Computed values

KLa2TaO6 [R3]
functional: optB88-vdW
calculated maximum gap around the Fermi energy: 3.699 eV
calculated gap between the highest occupied and lowest unoccupied levels: 3.699 eV

BrPoSc [No. 59], neutral Po-on-Br antisite, simulation box of 24 atoms
functional: HSE06+D3(BJ)
calculated maximum gap around the Fermi energy: 0.552 eV
calculated gap between the highest occupied and lowest unoccupied levels: 0.000 eV

AgCuHgSe4Si [No. 82]
functional: hybrid DFT (HSE06)
calculated maximum gap around the Fermi energy: 0.924 eV
calculated gap between the highest occupied and lowest unoccupied levels: 0.924 eV

O3ReSr [No. 12]
functional: DD-r²SCANH
calculated maximum gap around the Fermi energy: 2.641 eV
calculated gap between the highest occupied and lowest unoccupied levels: 2.641 eV